Relaxed structures from a DFT study of the reaction O-ZnMe* + H2O → O-Zn(OH)* + CH4 (co-reactant's ligand exchange; following O-H* + ZnMe2 → O-ZnMe* + CH4; the grafted Zn is bonded to two O of the surface) on amorphous InGaZnO4 with 6.9 OH per nm²

They can include metastable forms, forms that only their symmetry keeps from distorting, and reference structures, such as a clean host or a free molecule. Many lattices were held, and may come from another functional. Learned potentials proposed many of the starting structures, and made any amorphous part.

A slab (1 C, 12 Ga, 16 H, 12 In, 55 O and 13 Zn atoms), relaxed in r2SCAN+rVV10 with the first 49 atoms held:
109
Lattice="10.829 0 0 0.3179 10.7511 0 0 0 27.5" pbc="T T F"
H 6.159 1.301 6.038
H 9.985 6.903 6
O 6.706 1.677 6.732
H 1.832 8.44 6.737
O 10.09 6.826 6.95
O 8.868 9.608 7.05
H 6.772 5.285 7.134
O 2.513 8.651 7.381
H 3.297 10.146 7.561
Zn 3.717 7.121 7.902
Zn 6.086 3.032 8.03
O 6.423 4.947 7.963
O 2.601 5.678 8.016
In 7.698 0.346 8.124
Zn 0.766 6.134 8.088
Ga 9.493 8.29 8.071
O 3.888 10.652 8.162
O 5.386 7.717 8.442
O 4.489 2.702 9.114
O 0.259 7.92 9.051
O 1.716 3.176 9.243
Zn 1.709 9.127 9.236
Ga 4.83 9.322 9.173
O 7.258 2.042 9.269
In 2.622 1.39 9.402
H 9.552 5.044 9.396
O 10.501 5.272 9.447
O 8.415 7.617 9.45
O 6.345 10.305 9.376
In 3.377 4.463 9.578
In 6.727 6.307 9.645
O 9.246 10.39 9.787
O 0.994 0.127 9.881
O 3.435 8.628 10.243
In 5.629 1.426 10.6
O 8.09 4.944 10.619
O 4.987 5.459 10.582
Ga 10.218 0.599 10.681
O 9.913 2.411 10.734
Zn 8.079 2.971 10.749
In 10.23 7.105 10.838
In 7.68 9.351 10.783
In 0.573 3.853 10.89
O 3.678 0.929 11.12
O 2.184 5.177 11.183
Zn 4.381 7.154 11.381
O 6.286 7.765 11.385
O 6.467 2.804 11.964
Zn 2.419 8.978 11.968
O 0.565 8.506 11.886
O 6.579 0.068 11.984
O 1.532 2.316 12.093
O 10.397 5.538 12.214
Zn 5.663 4.572 12.298
Ga 8.672 4.975 12.443
O 9.956 0.344 12.534
O 8.766 8.317 12.458
Ga 2.891 1.198 12.876
O 3.305 7.326 12.913
Ga 7.109 7.546 13.088
Ga 10.284 9.335 13.105
O 8.9 3.282 13.196
O 7.17 5.712 13.225
In 2.293 5.444 13.268
O 3.018 10.114 13.345
In 10.768 2.177 13.456
In 6.543 1.262 13.607
O 4.251 4.614 13.669
O 4.452 1.645 13.894
O 6.001 8.48 14.218
Zn 4.088 8.628 14.169
O 0.958 4.068 14.412
O 1.654 1.386 14.507
Ga 4.712 3.242 14.781
O 1.217 6.646 14.779
O 10.81 9.625 14.86
O 6.591 2.943 15.033
Ga 8.392 3.354 15.002
O 7.437 0.046 15.089
Zn 1.891 10.333 15.22
H 1.781 7.286 15.267
O 9.741 2.13 15.468
O 9.097 4.978 15.484
O 8.402 7.928 15.5
Ga 0.187 5.3 15.649
Ga 7.033 9.185 15.591
Zn 9.242 0.321 15.767
O 2.89 8.69 15.753
In 1.461 2.619 16.164
O 3.615 3.199 16.305
Zn 10.274 8.415 16.274
Ga 8.439 6.376 16.506
H 3.369 8.758 16.589
H 3.716 3.963 16.886
O 1.4 0.694 17.039
O 10.29 6.645 17.028
O 0.849 4.342 17.143
O 6.074 9.04 17.136
O 9.958 10.033 17.389
H 0.651 0.441 17.598
O 7.069 6.055 17.605
H 5.971 9.874 17.604
H 6.591 6.887 17.745
H 9.303 9.965 18.09
Zn 0.273 5.461 18.547
C 10.951 5.944 20.396
H 0.522 6.95 20.551
H 9.896 5.952 20.685
H 0.656 5.253 21.051

A slab (1 C, 12 Ga, 18 H, 12 In, 56 O and 13 Zn atoms), relaxed in r2SCAN+rVV10 with the first 49 atoms held:
112
Lattice="10.829 0 0 0.3179 10.7511 0 0 0 27.5" pbc="T T F"
H 6.159 1.301 6.038
H 9.985 6.903 6
O 6.706 1.677 6.732
H 1.832 8.44 6.737
O 10.09 6.826 6.95
O 8.868 9.608 7.05
H 6.772 5.285 7.134
O 2.513 8.651 7.381
H 3.297 10.146 7.561
Zn 3.717 7.121 7.902
Zn 6.086 3.032 8.03
O 6.423 4.947 7.963
O 2.601 5.678 8.016
In 7.698 0.346 8.124
Zn 0.766 6.134 8.088
Ga 9.493 8.29 8.071
O 3.888 10.652 8.162
O 5.386 7.717 8.442
O 4.489 2.702 9.114
O 0.259 7.92 9.051
O 1.716 3.176 9.243
Zn 1.709 9.127 9.236
Ga 4.83 9.322 9.173
O 7.258 2.042 9.269
In 2.622 1.39 9.402
H 9.552 5.044 9.396
O 10.501 5.272 9.447
O 8.415 7.617 9.45
O 6.345 10.305 9.376
In 3.377 4.463 9.578
In 6.727 6.307 9.645
O 9.246 10.39 9.787
O 0.994 0.127 9.881
O 3.435 8.628 10.243
In 5.629 1.426 10.6
O 8.09 4.944 10.619
O 4.987 5.459 10.582
Ga 10.218 0.599 10.681
O 9.913 2.411 10.734
Zn 8.079 2.971 10.749
In 10.23 7.105 10.838
In 7.68 9.351 10.783
In 0.573 3.853 10.89
O 3.678 0.929 11.12
O 2.184 5.177 11.183
Zn 4.381 7.154 11.381
O 6.286 7.765 11.385
O 6.467 2.804 11.964
Zn 2.419 8.978 11.968
O 0.565 8.495 11.899
O 6.594 0.076 11.987
O 1.534 2.312 12.081
O 10.379 5.518 12.21
Zn 5.671 4.575 12.3
O 9.962 0.334 12.535
Ga 8.666 4.93 12.487
O 8.764 8.311 12.494
Ga 2.906 1.194 12.878
O 3.324 7.33 12.917
Ga 7.096 7.535 13.062
Ga 10.289 9.332 13.119
O 7.158 5.712 13.218
O 8.869 3.253 13.292
In 2.332 5.443 13.261
O 3.049 10.103 13.334
In 10.765 2.185 13.435
In 6.614 1.326 13.586
O 4.265 4.608 13.671
O 4.481 1.631 13.881
Zn 4.119 8.631 14.171
O 6.041 8.439 14.25
O 1.008 4.072 14.394
O 1.666 1.365 14.477
Ga 4.719 3.224 14.774
O 1.285 6.642 14.795
O 10.817 9.599 14.882
O 7.508 0.073 15.043
O 6.591 2.986 15.01
Ga 8.425 3.364 15.184
Zn 1.933 10.321 15.212
O 9.139 5.113 15.327
H 1.827 7.289 15.296
O 9.875 2.141 15.467
Ga 0.217 5.308 15.595
Ga 6.955 9.305 15.613
Zn 9.296 0.344 15.738
O 2.944 8.701 15.772
O 8.318 8.084 15.917
In 1.432 2.595 16.129
O 3.592 3.194 16.291
Zn 10.287 8.507 16.403
Ga 8.539 6.393 16.525
H 3.512 8.875 16.538
H 3.69 3.961 16.865
O 5.708 9.488 16.931
O 1.465 0.689 17.042
O 10.368 6.687 17.044
O 0.694 4.28 17.127
H 5.612 10.404 17.21
O 8.239 3.21 17.295
O 10.06 10.176 17.442
H 0.693 0.425 17.566
H 9.163 3.257 17.587
H 7.781 4.015 17.655
O 7.382 5.628 17.7
H 9.377 10.146 18.119
H 6.803 6.24 18.164
Zn 0.423 5.555 18.506
C 0.638 6.004 20.361
H 1.503 6.66 20.489
H 10.587 6.532 20.734
H 0.795 5.114 20.973

A slab (1 C, 12 Ga, 18 H, 12 In, 56 O and 13 Zn atoms), relaxed in r2SCAN+rVV10 with the first 49 atoms held:
112
Lattice="10.829 0 0 0.3179 10.7511 0 0 0 27.5" pbc="T T F"
H 6.159 1.301 6.038
H 9.985 6.903 6
O 6.706 1.677 6.732
H 1.832 8.44 6.737
O 10.09 6.826 6.95
O 8.868 9.608 7.05
H 6.772 5.285 7.134
O 2.513 8.651 7.381
H 3.297 10.146 7.561
Zn 3.717 7.121 7.902
Zn 6.086 3.032 8.03
O 6.423 4.947 7.963
O 2.601 5.678 8.016
In 7.698 0.346 8.124
Zn 0.766 6.134 8.088
Ga 9.493 8.29 8.071
O 3.888 10.652 8.162
O 5.386 7.717 8.442
O 4.489 2.702 9.114
O 0.259 7.92 9.051
O 1.716 3.176 9.243
Zn 1.709 9.127 9.236
Ga 4.83 9.322 9.173
O 7.258 2.042 9.269
In 2.622 1.39 9.402
H 9.552 5.044 9.396
O 10.501 5.272 9.447
O 8.415 7.617 9.45
O 6.345 10.305 9.376
In 3.377 4.463 9.578
In 6.727 6.307 9.645
O 9.246 10.39 9.787
O 0.994 0.127 9.881
O 3.435 8.628 10.243
In 5.629 1.426 10.6
O 8.09 4.944 10.619
O 4.987 5.459 10.582
Ga 10.218 0.599 10.681
O 9.913 2.411 10.734
Zn 8.079 2.971 10.749
In 10.23 7.105 10.838
In 7.68 9.351 10.783
In 0.573 3.853 10.89
O 3.678 0.929 11.12
O 2.184 5.177 11.183
Zn 4.381 7.154 11.381
O 6.286 7.765 11.385
O 6.467 2.804 11.964
Zn 2.419 8.978 11.968
O 0.589 8.464 11.905
O 6.608 0.086 11.991
O 1.53 2.302 12.082
O 10.376 5.487 12.204
Zn 5.683 4.584 12.298
O 8.793 8.31 12.398
O 9.977 0.312 12.53
Ga 8.674 4.887 12.54
Ga 2.913 1.201 12.877
O 3.318 7.325 12.922
Ga 7.143 7.559 13.071
Ga 10.294 9.307 13.098
O 7.165 5.726 13.235
O 8.825 3.149 13.29
In 2.349 5.443 13.251
O 3.037 10.105 13.341
In 10.748 2.164 13.419
In 6.645 1.363 13.573
O 4.28 4.613 13.674
O 4.485 1.636 13.883
Zn 4.115 8.635 14.147
O 6.015 8.533 14.182
O 1.068 4.082 14.37
O 1.652 1.357 14.475
Ga 4.72 3.228 14.784
O 1.228 6.714 14.809
O 10.839 9.572 14.861
O 6.59 2.982 15.044
O 9.201 5.061 15.03
O 7.535 0.136 15.057
Ga 8.432 3.319 15.245
O 8.426 7.981 15.184
Zn 1.909 10.298 15.17
H 1.825 7.312 15.317
O 9.892 2.121 15.508
Ga 0.235 5.309 15.526
Ga 7.104 9.28 15.474
Zn 9.354 0.309 15.761
O 2.925 8.671 15.754
Ga 8.308 6.357 16.008
In 1.417 2.572 16.118
Zn 10.218 8.325 16.228
O 3.569 3.206 16.291
H 3.358 8.76 16.609
H 3.623 4.02 16.807
O 1.421 0.643 17.028
O 6.844 5.99 17.005
O 9.988 6.533 16.978
O 0.713 4.28 17.094
H 6.42 6.831 17.241
O 6.422 9.017 17.151
O 8.313 3.674 17.275
H 7.489 4.165 17.441
O 9.879 9.919 17.366
H 0.688 0.386 17.602
H 6.095 9.825 17.557
Zn 9.848 4.668 17.806
H 9.103 9.843 17.932
H 9.939 5.95 19.529
H 9.366 4.218 19.85
C 9.809 5.138 20.259
H 10.773 4.902 20.703
H 9.106 5.502 21.008

A slab (1 C, 12 Ga, 18 H, 12 In, 56 O and 13 Zn atoms), relaxed in r2SCAN+rVV10 with the first 49 atoms held:
112
Lattice="10.829 0 0 0.3179 10.7511 0 0 0 27.5" pbc="T T F"
H 6.159 1.301 6.038
H 9.985 6.903 6
O 6.706 1.677 6.732
H 1.832 8.44 6.737
O 10.09 6.826 6.95
O 8.868 9.608 7.05
H 6.772 5.285 7.134
O 2.513 8.651 7.381
H 3.297 10.146 7.561
Zn 3.717 7.121 7.902
Zn 6.086 3.032 8.03
O 6.423 4.947 7.963
O 2.601 5.678 8.016
In 7.698 0.346 8.124
Zn 0.766 6.134 8.088
Ga 9.493 8.29 8.071
O 3.888 10.652 8.162
O 5.386 7.717 8.442
O 4.489 2.702 9.114
O 0.259 7.92 9.051
O 1.716 3.176 9.243
Zn 1.709 9.127 9.236
Ga 4.83 9.322 9.173
O 7.258 2.042 9.269
In 2.622 1.39 9.402
H 9.552 5.044 9.396
O 10.501 5.272 9.447
O 8.415 7.617 9.45
O 6.345 10.305 9.376
In 3.377 4.463 9.578
In 6.727 6.307 9.645
O 9.246 10.39 9.787
O 0.994 0.127 9.881
O 3.435 8.628 10.243
In 5.629 1.426 10.6
O 8.09 4.944 10.619
O 4.987 5.459 10.582
Ga 10.218 0.599 10.681
O 9.913 2.411 10.734
Zn 8.079 2.971 10.749
In 10.23 7.105 10.838
In 7.68 9.351 10.783
In 0.573 3.853 10.89
O 3.678 0.929 11.12
O 2.184 5.177 11.183
Zn 4.381 7.154 11.381
O 6.286 7.765 11.385
O 6.467 2.804 11.964
Zn 2.419 8.978 11.968
O 0.569 8.503 11.883
O 6.558 0.057 11.998
O 1.542 2.323 12.089
O 10.39 5.541 12.217
Zn 5.636 4.539 12.286
Ga 8.667 4.966 12.444
O 8.764 8.312 12.448
O 9.949 0.337 12.528
Ga 2.916 1.227 12.896
O 3.305 7.319 12.916
Ga 7.117 7.53 13.078
Ga 10.28 9.329 13.093
O 8.914 3.28 13.196
O 7.162 5.698 13.236
In 2.288 5.425 13.262
O 3.065 10.116 13.334
In 10.773 2.167 13.438
In 6.483 1.262 13.621
O 4.221 4.583 13.62
O 4.439 1.73 13.935
Zn 4.1 8.631 14.148
O 6.001 8.381 14.279
O 0.964 4.04 14.412
O 1.628 1.345 14.485
O 1.223 6.621 14.79
O 10.817 9.603 14.843
Ga 4.742 3.346 14.904
Ga 8.411 3.315 15.001
O 7.43 0.01 15.066
O 6.624 2.896 15.05
Zn 1.895 10.3 15.195
H 5.128 5.804 15.273
H 1.803 7.255 15.27
O 8.456 7.893 15.448
O 9.76 2.095 15.466
O 9.117 4.934 15.514
Ga 7.083 9.142 15.589
Zn 9.24 0.287 15.737
Ga 0.219 5.257 15.659
O 2.885 8.651 15.733
O 5.118 5.207 16.035
In 1.435 2.545 16.164
Zn 10.329 8.385 16.256
O 3.546 3.057 16.351
Ga 8.507 6.371 16.484
H 5.872 5.485 16.635
H 3.313 8.701 16.595
H 3.608 3.851 16.899
O 1.366 0.613 17.028
O 10.319 6.625 17.046
O 0.839 4.282 17.153
O 6.285 8.937 17.222
O 9.939 9.993 17.366
O 7.057 6.142 17.544
H 0.596 0.35 17.554
H 6.696 7.028 17.739
H 6.047 9.761 17.656
H 9.262 9.903 18.043
Zn 0.216 5.335 18.57
C 10.734 5.783 20.406
H 9.675 6.014 20.55
H 0.485 6.667 20.682
H 0.177 4.968 21.079

A slab (1 C, 12 Ga, 18 H, 12 In, 56 O and 13 Zn atoms), relaxed in r2SCAN+rVV10 with the first 49 atoms held:
112
Lattice="10.829 0 0 0.3179 10.7511 0 0 0 27.5" pbc="T T F"
H 6.159 1.301 6.038
H 9.985 6.903 6
O 6.706 1.677 6.732
H 1.832 8.44 6.737
O 10.09 6.826 6.95
O 8.868 9.608 7.05
H 6.772 5.285 7.134
O 2.513 8.651 7.381
H 3.297 10.146 7.561
Zn 3.717 7.121 7.902
Zn 6.086 3.032 8.03
O 6.423 4.947 7.963
O 2.601 5.678 8.016
In 7.698 0.346 8.124
Zn 0.766 6.134 8.088
Ga 9.493 8.29 8.071
O 3.888 10.652 8.162
O 5.386 7.717 8.442
O 4.489 2.702 9.114
O 0.259 7.92 9.051
O 1.716 3.176 9.243
Zn 1.709 9.127 9.236
Ga 4.83 9.322 9.173
O 7.258 2.042 9.269
In 2.622 1.39 9.402
H 9.552 5.044 9.396
O 10.501 5.272 9.447
O 8.415 7.617 9.45
O 6.345 10.305 9.376
In 3.377 4.463 9.578
In 6.727 6.307 9.645
O 9.246 10.39 9.787
O 0.994 0.127 9.881
O 3.435 8.628 10.243
In 5.629 1.426 10.6
O 8.09 4.944 10.619
O 4.987 5.459 10.582
Ga 10.218 0.599 10.681
O 9.913 2.411 10.734
Zn 8.079 2.971 10.749
In 10.23 7.105 10.838
In 7.68 9.351 10.783
In 0.573 3.853 10.89
O 3.678 0.929 11.12
O 2.184 5.177 11.183
Zn 4.381 7.154 11.381
O 6.286 7.765 11.385
O 6.467 2.804 11.964
Zn 2.419 8.978 11.968
O 0.565 8.498 11.895
O 6.597 0.076 11.988
O 1.527 2.306 12.078
O 10.378 5.519 12.208
Zn 5.676 4.577 12.296
O 9.957 0.338 12.535
Ga 8.665 4.929 12.484
O 8.765 8.316 12.491
Ga 2.896 1.191 12.874
O 3.328 7.333 12.918
Ga 7.101 7.539 13.065
Ga 10.292 9.335 13.119
O 7.165 5.715 13.226
O 8.867 3.262 13.307
In 2.32 5.45 13.256
O 3.043 10.102 13.337
In 10.763 2.191 13.442
In 6.61 1.311 13.59
O 4.259 4.616 13.655
O 4.473 1.621 13.872
O 6.05 8.458 14.247
Zn 4.128 8.632 14.168
O 0.999 4.078 14.384
O 1.662 1.37 14.479
Ga 4.694 3.222 14.745
O 1.263 6.669 14.761
O 10.818 9.611 14.88
O 6.574 2.969 14.999
O 7.487 0.093 15.102
Ga 8.437 3.364 15.199
Zn 1.934 10.322 15.211
H 1.824 7.302 15.261
O 9.16 5.08 15.408
O 9.871 2.141 15.481
Ga 0.25 5.322 15.613
Ga 6.975 9.283 15.631
Zn 9.302 0.342 15.768
O 2.936 8.689 15.759
O 8.347 8.062 15.881
In 1.425 2.588 16.141
O 3.606 3.211 16.285
Zn 10.325 8.489 16.389
H 3.484 8.829 16.545
Ga 8.571 6.397 16.567
H 3.569 4.072 16.723
O 1.475 0.678 17.038
H 7.024 2.737 17.034
O 5.741 9.388 16.972
O 0.894 4.352 17.108
O 10.401 6.683 17.054
O 7.875 3.145 17.266
H 5.624 10.285 17.3
O 10.088 10.147 17.443
H 0.706 0.412 17.567
H 7.622 4.037 17.631
O 7.42 5.665 17.765
H 6.834 6.282 18.211
H 9.441 10.116 18.154
Zn 0.346 5.436 18.54
C 0.213 5.866 20.405
H 10.052 6.276 20.622
H 0.956 6.62 20.675
H 0.37 4.989 21.036

A slab (1 C, 12 Ga, 18 H, 12 In, 56 O and 13 Zn atoms), relaxed in r2SCAN+rVV10 with the first 49 atoms held:
112
Lattice="10.829 0 0 0.3179 10.7511 0 0 0 27.5" pbc="T T F"
H 6.159 1.301 6.038
H 9.985 6.903 6
O 6.706 1.677 6.732
H 1.832 8.44 6.737
O 10.09 6.826 6.95
O 8.868 9.608 7.05
H 6.772 5.285 7.134
O 2.513 8.651 7.381
H 3.297 10.146 7.561
Zn 3.717 7.121 7.902
Zn 6.086 3.032 8.03
O 6.423 4.947 7.963
O 2.601 5.678 8.016
In 7.698 0.346 8.124
Zn 0.766 6.134 8.088
Ga 9.493 8.29 8.071
O 3.888 10.652 8.162
O 5.386 7.717 8.442
O 4.489 2.702 9.114
O 0.259 7.92 9.051
O 1.716 3.176 9.243
Zn 1.709 9.127 9.236
Ga 4.83 9.322 9.173
O 7.258 2.042 9.269
In 2.622 1.39 9.402
H 9.552 5.044 9.396
O 10.501 5.272 9.447
O 8.415 7.617 9.45
O 6.345 10.305 9.376
In 3.377 4.463 9.578
In 6.727 6.307 9.645
O 9.246 10.39 9.787
O 0.994 0.127 9.881
O 3.435 8.628 10.243
In 5.629 1.426 10.6
O 8.09 4.944 10.619
O 4.987 5.459 10.582
Ga 10.218 0.599 10.681
O 9.913 2.411 10.734
Zn 8.079 2.971 10.749
In 10.23 7.105 10.838
In 7.68 9.351 10.783
In 0.573 3.853 10.89
O 3.678 0.929 11.12
O 2.184 5.177 11.183
Zn 4.381 7.154 11.381
O 6.286 7.765 11.385
O 6.467 2.804 11.964
Zn 2.419 8.978 11.968
O 0.565 8.51 11.882
O 6.575 0.065 11.984
O 1.529 2.309 12.093
O 10.396 5.543 12.216
Zn 5.663 4.571 12.296
Ga 8.671 4.978 12.439
O 9.955 0.35 12.534
O 8.764 8.322 12.457
Ga 2.896 1.195 12.875
O 3.306 7.323 12.915
Ga 7.109 7.546 13.088
Ga 10.284 9.341 13.099
O 8.908 3.294 13.197
O 7.17 5.713 13.227
In 2.297 5.441 13.27
O 3.026 10.108 13.349
In 10.778 2.176 13.472
In 6.546 1.262 13.604
O 4.248 4.601 13.654
O 4.459 1.637 13.888
O 6.006 8.47 14.24
Zn 4.089 8.616 14.176
O 0.962 4.056 14.405
O 1.676 1.393 14.512
Ga 4.707 3.236 14.78
O 1.194 6.629 14.777
O 10.829 9.636 14.848
O 6.589 2.943 15.032
Ga 8.388 3.343 14.997
O 7.454 0.046 15.078
Zn 1.908 10.341 15.222
H 1.768 7.265 15.262
O 9.732 2.125 15.457
O 9.077 4.965 15.525
O 8.442 7.915 15.467
Ga 0.172 5.264 15.64
Ga 7.08 9.178 15.578
O 2.864 8.667 15.744
Zn 9.26 0.319 15.769
In 1.565 2.638 16.171
Zn 10.318 8.41 16.244
O 3.663 3.218 16.319
Ga 8.47 6.393 16.52
H 3.301 8.663 16.603
H 3.84 4.031 16.858
O 1.442 0.706 17.042
O 10.314 6.658 17.039
O 0.827 4.322 17.138
O 6.255 9.021 17.202
O 9.972 10.017 17.379
H 5.357 5.663 17.532
H 0.689 0.473 17.601
O 4.388 5.477 17.584
O 7.027 6.281 17.604
H 6.064 9.861 17.629
H 6.714 7.201 17.713
H 9.299 9.931 18.06
Zn 0.744 5.706 18.407
H 4.177 5.541 18.521
H 1.992 7.415 19.753
C 1.38 6.546 20.012
H 1.982 5.87 20.623
H 0.544 6.9 20.619

A slab (1 C, 12 Ga, 18 H, 12 In, 56 O and 13 Zn atoms), relaxed in r2SCAN+rVV10 with the first 49 atoms held:
112
Lattice="10.829 0 0 0.3179 10.7511 0 0 0 27.5" pbc="T T F"
H 6.159 1.301 6.038
H 9.985 6.903 6
O 6.706 1.677 6.732
H 1.832 8.44 6.737
O 10.09 6.826 6.95
O 8.868 9.608 7.05
H 6.772 5.285 7.134
O 2.513 8.651 7.381
H 3.297 10.146 7.561
Zn 3.717 7.121 7.902
Zn 6.086 3.032 8.03
O 6.423 4.947 7.963
O 2.601 5.678 8.016
In 7.698 0.346 8.124
Zn 0.766 6.134 8.088
Ga 9.493 8.29 8.071
O 3.888 10.652 8.162
O 5.386 7.717 8.442
O 4.489 2.702 9.114
O 0.259 7.92 9.051
O 1.716 3.176 9.243
Zn 1.709 9.127 9.236
Ga 4.83 9.322 9.173
O 7.258 2.042 9.269
In 2.622 1.39 9.402
H 9.552 5.044 9.396
O 10.501 5.272 9.447
O 8.415 7.617 9.45
O 6.345 10.305 9.376
In 3.377 4.463 9.578
In 6.727 6.307 9.645
O 9.246 10.39 9.787
O 0.994 0.127 9.881
O 3.435 8.628 10.243
In 5.629 1.426 10.6
O 8.09 4.944 10.619
O 4.987 5.459 10.582
Ga 10.218 0.599 10.681
O 9.913 2.411 10.734
Zn 8.079 2.971 10.749
In 10.23 7.105 10.838
In 7.68 9.351 10.783
In 0.573 3.853 10.89
O 3.678 0.929 11.12
O 2.184 5.177 11.183
Zn 4.381 7.154 11.381
O 6.286 7.765 11.385
O 6.467 2.804 11.964
Zn 2.419 8.978 11.968
O 0.565 8.495 11.899
O 6.594 0.076 11.987
O 1.534 2.31 12.08
O 10.379 5.519 12.21
Zn 5.673 4.575 12.299
O 9.961 0.335 12.534
Ga 8.667 4.929 12.486
O 8.764 8.313 12.493
Ga 2.906 1.193 12.878
O 3.325 7.329 12.918
Ga 7.097 7.535 13.062
Ga 10.289 9.332 13.119
O 7.16 5.711 13.219
O 8.87 3.255 13.295
In 2.334 5.441 13.26
O 3.053 10.1 13.336
In 10.765 2.184 13.435
In 6.612 1.321 13.588
O 4.268 4.612 13.671
O 4.479 1.631 13.884
Zn 4.122 8.626 14.172
O 6.043 8.435 14.254
O 1.009 4.069 14.391
O 1.665 1.361 14.474
Ga 4.72 3.226 14.772
O 1.283 6.639 14.789
O 10.818 9.6 14.881
O 7.505 0.067 15.047
O 6.592 2.984 15.007
Ga 8.424 3.362 15.187
Zn 1.933 10.316 15.209
O 9.141 5.108 15.339
H 1.824 7.288 15.288
O 9.873 2.138 15.467
Ga 0.219 5.304 15.593
Ga 6.961 9.294 15.621
Zn 9.293 0.341 15.741
O 2.939 8.691 15.77
O 8.326 8.076 15.918
In 1.436 2.59 16.127
O 3.59 3.213 16.287
Zn 10.296 8.504 16.401
Ga 8.55 6.389 16.541
H 3.499 8.857 16.543
H 3.652 4.018 16.814
O 5.72 9.459 16.947
O 1.468 0.683 17.038
O 10.381 6.686 17.046
O 0.708 4.28 17.124
H 5.622 10.371 17.238
O 8.232 3.202 17.299
O 10.063 10.172 17.443
H 0.696 0.418 17.562
H 9.154 3.243 17.595
H 7.778 4.008 17.661
O 7.401 5.631 17.727
H 9.383 10.136 18.123
H 6.803 6.242 18.168
Zn 0.441 5.551 18.503
C 0.64 6.038 20.349
H 1.287 6.914 20.439
H 10.498 6.295 20.779
H 1.074 5.228 20.939

A slab (1 C, 12 Ga, 16 H, 12 In, 55 O and 13 Zn atoms), relaxed in r2SCAN+rVV10 with the first 49 atoms held:
109
Lattice="10.829 0 0 0.3179 10.7511 0 0 0 27.5" pbc="T T F"
H 6.159 1.301 6.038
H 9.985 6.903 6
O 6.706 1.677 6.732
H 1.832 8.44 6.737
O 10.09 6.826 6.95
O 8.868 9.608 7.05
H 6.772 5.285 7.134
O 2.513 8.651 7.381
H 3.297 10.146 7.561
Zn 3.717 7.121 7.902
Zn 6.086 3.032 8.03
O 6.423 4.947 7.963
O 2.601 5.678 8.016
In 7.698 0.346 8.124
Zn 0.766 6.134 8.088
Ga 9.493 8.29 8.071
O 3.888 10.652 8.162
O 5.386 7.717 8.442
O 4.489 2.702 9.114
O 0.259 7.92 9.051
O 1.716 3.176 9.243
Zn 1.709 9.127 9.236
Ga 4.83 9.322 9.173
O 7.258 2.042 9.269
In 2.622 1.39 9.402
H 9.552 5.044 9.396
O 10.501 5.272 9.447
O 8.415 7.617 9.45
O 6.345 10.305 9.376
In 3.377 4.463 9.578
In 6.727 6.307 9.645
O 9.246 10.39 9.787
O 0.994 0.127 9.881
O 3.435 8.628 10.243
In 5.629 1.426 10.6
O 8.09 4.944 10.619
O 4.987 5.459 10.582
Ga 10.218 0.599 10.681
O 9.913 2.411 10.734
Zn 8.079 2.971 10.749
In 10.23 7.105 10.838
In 7.68 9.351 10.783
In 0.573 3.853 10.89
O 3.678 0.929 11.12
O 2.184 5.177 11.183
Zn 4.381 7.154 11.381
O 6.286 7.765 11.385
O 6.467 2.804 11.964
Zn 2.419 8.978 11.968
O 0.565 8.505 11.886
O 6.58 0.069 11.983
O 1.532 2.316 12.092
O 10.397 5.537 12.214
Zn 5.664 4.572 12.299
Ga 8.672 4.974 12.444
O 9.957 0.343 12.534
O 8.766 8.317 12.457
Ga 2.891 1.197 12.875
O 3.304 7.325 12.913
Ga 7.109 7.546 13.087
Ga 10.284 9.334 13.105
O 8.899 3.279 13.193
O 7.17 5.713 13.225
In 2.294 5.445 13.269
O 3.018 10.114 13.345
In 10.768 2.177 13.453
In 6.54 1.262 13.606
O 4.252 4.616 13.669
O 4.45 1.646 13.893
O 5.999 8.482 14.214
Zn 4.086 8.623 14.171
O 0.96 4.069 14.412
O 1.65 1.385 14.506
Ga 4.709 3.243 14.782
O 1.217 6.648 14.784
O 10.809 9.621 14.861
O 6.589 2.943 15.031
Ga 8.391 3.352 14.999
O 7.437 0.048 15.088
Zn 1.891 10.332 15.22
H 1.782 7.285 15.274
O 9.74 2.13 15.467
O 9.097 4.979 15.47
O 8.397 7.932 15.495
Ga 0.187 5.301 15.65
Ga 7.027 9.188 15.588
Zn 9.245 0.318 15.762
O 2.89 8.688 15.754
In 1.452 2.616 16.163
O 3.609 3.199 16.303
Zn 10.27 8.411 16.277
Ga 8.429 6.373 16.49
H 3.372 8.76 16.588
H 3.713 3.959 16.889
O 1.396 0.691 17.039
O 10.274 6.639 17.03
O 0.839 4.338 17.143
O 6.057 9.042 17.126
O 9.959 10.032 17.387
H 0.643 0.438 17.592
O 7.048 6.03 17.57
H 5.978 9.868 17.612
H 6.565 6.857 17.721
H 9.308 9.968 18.093
Zn 0.166 5.393 18.553
C 10.693 5.784 20.405
H 9.619 5.885 20.58
H 0.342 6.729 20.675
H 0.251 5.001 21.059
